{"formula": "first transition state in the aqueous cleavage of the Ge-O bond of Ge(OH)2F-OGe(OH)3 (a cluster model of GeO2) by acid hydrolysis with H3O⁺", "case": "3 further explicit waters, etchant at 1 mol/L, associative path; at this point: Ge-O forms", "xc": "B3LYP-D4/C-PCM", "Ge–O distance to the leaving group [Å]": 1.761, "magnitude of the imaginary vibrational frequency [1/cm]": 92, "d(Ge–O) of the forming bond [Å]": 2.838, "∠(forming bond, bond to LG) [degrees]": 80}
{"formula": "third transition state in the aqueous cleavage of the Ge-O bond of Ge(OH)3-OSiH3 (a cluster model of SiGe's oxide) by HCl", "case": "3 further explicit waters, etchant at 1 mol/L, its parts already together, associative path; at this point: Ge-O breaks", "xc": "B3LYP-D4/C-PCM", "Ge–O distance to the leaving group [Å]": 2.389, "magnitude of the imaginary vibrational frequency [1/cm]": 91}
{"formula": "first transition state in the aqueous cleavage of the Ge-O bond of GeH3-OH by HCl", "case": "3 further explicit waters, etchant at 1 mol/L, its parts already together, associative path; at this point: Ge-Cl forms and 2 H transfers", "xc": "B3LYP-D4/C-PCM", "Ge–O distance to the leaving group [Å]": 1.879, "magnitude of the imaginary vibrational frequency [1/cm]": 515, "d(Ge–Cl) of the forming bond [Å]": 3.142, "∠(forming bond, bond to LG) [degrees]": 171}
{"formula": "second intermediate in the aqueous cleavage of the Ge-O bond of Ge(OH)3-OGe(OH)3 (a cluster model of GeO2) by acetic acid", "case": "3 further explicit waters, etchant at 1 mol/L, associative path; at this point: adduct", "xc": "B3LYP-D4/C-PCM", "Ge–O distance to the leaving group [Å]": 2.020}
{"formula": "first transition state for Ge–O bond cleavage in Ge(OH)3-OGe(OH)3 (GeO2 cluster model) by H3PO4 in water", "case": "3 further explicit waters, etchant at 1 mol/L, associative path; at this point: Ge-O forms", "xc": "B3LYP-D4/C-PCM", "Ge–O distance to the leaving group [Å]": 1.774, "magnitude of the imaginary vibrational frequency [1/cm]": 85, "d(Ge–O) of the forming bond [Å]": 2.399, "∠(forming bond, bond to LG) [degrees]": 85}
{"formula": "third transition state in the aqueous cleavage of the Ge-O bond of GeCl2(OH)-OGeH3 (a cluster model of GeO2) by water", "case": "3 further explicit waters, in pure water, associative path; at this point: H transfer", "xc": "B3LYP-D4/C-PCM", "Ge–O distance to the leaving group [Å]": 1.891, "magnitude of the imaginary vibrational frequency [1/cm]": 610}
{"formula": "third transition state in the aqueous cleavage of the Ge-O bond of Ge(OH)2F-OSiH3 (a cluster model of SiGe's oxide) by HCl", "case": "3 further explicit waters, etchant at 1 mol/L, its parts already together, associative path; at this point: Ge-O breaks", "xc": "B3LYP-D4/C-PCM", "Ge–O distance to the leaving group [Å]": 2.480, "magnitude of the imaginary vibrational frequency [1/cm]": 30}
{"formula": "the first intermediate in the aqueous cleavage of the Ge-O bond of Ge(OH)3-OGe(OH)3 (a cluster model of GeO2) by two HF", "case": "3 further explicit waters, etchant at 1 mol/L, its parts already together, associative path; at this point: adduct", "xc": "B3LYP-D4/C-PCM", "Ge–O distance to the leaving group [Å]": 1.886, "internuclear separation R(Ge–F) of the new bond [Å]": 1.861, "angle between the newly formed bond and the leaving-group bond [degrees]": 178}
{"formula": "fourth transition state in the aqueous cleavage of the Ge-O bond of GeF3-OSiH3 (a cluster model of SiGe's oxide) by water", "case": "3 further explicit waters, in pure water, associative path; at this point: Ge-O breaks", "xc": "B3LYP-D4/C-PCM", "Ge–O distance to the leaving group [Å]": 2.796, "magnitude of the imaginary vibrational frequency [1/cm]": 58}
{"formula": "gaseous Ge(dmae)2", "case": "dmae: 2-dimethylaminoethoxo", "xc": "PBE0-D3(BJ)", "R(Ge-O), central atom-ligand [Å]": 1.871, "R(Ge-N), central atom-ligand [Å]": 2.396, "IAO atomic charge at the Ge center [e]": 0.66, "QTAIM charge on the central Ge [e]": 1.25}
{"formula": "the third transition state in the aqueous cleavage of the Ge-O bond of Ge(OH)3-OH by HF with H3O⁺", "case": "3 further explicit waters, etchant at 1 mol/L, its parts already together, associative path; at this point: Ge-O breaks", "xc": "B3LYP-D4/C-PCM", "Ge–O distance to the leaving group [Å]": 2.838, "magnitude of the imaginary vibrational frequency [1/cm]": 102}
{"formula": "the first transition state in the aqueous cleavage of the Ge-O bond of GeH2(GeH3)-OH (a cluster model of germanium) by HCl", "case": "3 further explicit waters, etchant at 1 mol/L, its parts already together, associative path; at this point: Ge-Cl forms and 2 H transfers", "xc": "B3LYP-D4/C-PCM", "Ge–O distance to the leaving group [Å]": 1.892, "magnitude of the imaginary vibrational frequency [1/cm]": 541, "d(Ge–Cl) of the forming bond [Å]": 3.132, "∠(forming bond, bond to LG) [degrees]": 169}
{"formula": "second transition state in the aqueous cleavage of the Ge-O bond of Ge(OH)3-OSi(OH)3 (a cluster model of SiGe's oxide) by F⁻", "case": "3 further explicit waters, etchant at 1 mol/L, associative path; at this point: Ge-O breaks", "xc": "B3LYP-D4/C-PCM", "Ge–O distance to the leaving group [Å]": 2.984, "magnitude of the imaginary vibrational frequency [1/cm]": 54}
{"formula": "second transition state in the aqueous cleavage of the Ge-O bond of GeH(GeH3)2-OH (a cluster model of germanium) by F⁻", "case": "3 further explicit waters, etchant at 1 mol/L, associative path; at this point: H transfer", "xc": "B3LYP-D4/C-PCM", "Ge–O distance to the leaving group [Å]": 2.259, "magnitude of the imaginary vibrational frequency [1/cm]": 381}
{"formula": "the second intermediate in the aqueous cleavage of the Ge-O bond of Ge(OH)3-OSiH3 (a cluster model of SiGe's oxide) by acid hydrolysis with H3O⁺", "case": "3 further explicit waters, etchant at 1 mol/L, associative path; at this point: adduct", "xc": "B3LYP-D4/C-PCM", "Ge–O distance to the leaving group [Å]": 1.996}
{"formula": "third intermediate in the aqueous cleavage of the Ge-O bond of GeF3-OGe(OH)3 (a cluster model of GeO2) by HF with H3O⁺", "case": "3 further explicit waters, etchant at 1 mol/L, its parts already together, associative path; at this point: adduct", "xc": "B3LYP-D4/C-PCM", "Ge–O distance to the leaving group [Å]": 1.977}
{"formula": "second transition state in the aqueous cleavage of the Ge-O bond of Ge(OH)3-OSiH3 (a cluster model of SiGe's oxide) by two HF", "case": "3 further explicit waters, etchant at 1 mol/L, its parts already together, associative path; at this point: 2 H transfers", "xc": "B3LYP-D4/C-PCM", "Ge–O distance to the leaving group [Å]": 1.807, "magnitude of the imaginary vibrational frequency [1/cm]": 320}
{"formula": "fourth transition state in the aqueous cleavage of the Ge-O bond of Ge(OH)F2-OGe(OH)3 (a cluster model of GeO2) by HF with H3O⁺", "case": "3 further explicit waters, etchant at 1 mol/L, its parts already together, associative path; at this point: Ge-O breaks and H transfer", "xc": "B3LYP-D4/C-PCM", "Ge–O distance to the leaving group [Å]": 2.887, "magnitude of the imaginary vibrational frequency [1/cm]": 44}
{"formula": "intermediate in the aqueous cleavage of the Ge-O bond of GeH2(GeH3)-OH (a cluster model of germanium) by HCl", "case": "3 further explicit waters, etchant at 1 mol/L, its parts already together, associative path; at this point: adduct", "xc": "B3LYP-D4/C-PCM", "Ge–O distance to the leaving group [Å]": 2.353, "internuclear separation R(Ge–Cl) of the new bond [Å]": 2.406, "angle between the newly formed bond and the leaving-group bond [degrees]": 174}
{"formula": "gaseous Ge(OEt)3⁺", "case": "singlet, cation of: triethoxogermanium", "xc": "ωB97X-D3(BJ)", "center-to-ligand Ge-O separation [Å]": 1.695, "θ(O–Ge–O) [degrees]": 120}
{"formula": "third intermediate in the aqueous cleavage of the Ge-O bond of Ge(OH)2F-OGe(OH)3 (a cluster model of GeO2) by F⁻", "case": "3 further explicit waters, etchant at 1 mol/L, associative path; at this point: adduct", "xc": "B3LYP-D4/C-PCM", "Ge–O distance to the leaving group [Å]": 2.249}
{"formula": "second intermediate in the aqueous cleavage of the Ge-O bond of Ge(OH)3-OSiH3 (a cluster model of SiGe's oxide) by HF with H3O⁺", "case": "3 further explicit waters, etchant at 1 mol/L, its parts already together, associative path; at this point: adduct", "xc": "B3LYP-D4/C-PCM", "Ge–O distance to the leaving group [Å]": 1.999, "internuclear separation R(Ge–F) of the new bond [Å]": 1.849, "angle between the newly formed bond and the leaving-group bond [degrees]": 180}
{"formula": "second intermediate in the aqueous cleavage of the Ge-O bond of Ge(OH)F2-OGe(OH)3 (a cluster model of GeO2) by F⁻", "case": "3 further explicit waters, etchant at 1 mol/L, associative path; at this point: adduct", "xc": "B3LYP-D4/C-PCM", "Ge–O distance to the leaving group [Å]": 1.840}
{"formula": "third transition state in the aqueous cleavage of the Ge-O bond of Ge(OH)3-OSi(OH)3 (a cluster model of SiGe's oxide) by water", "case": "3 further explicit waters, in pure water, associative path; at this point: H transfer", "xc": "B3LYP-D4/C-PCM", "Ge–O distance to the leaving group [Å]": 2.022, "magnitude of the imaginary vibrational frequency [1/cm]": 627}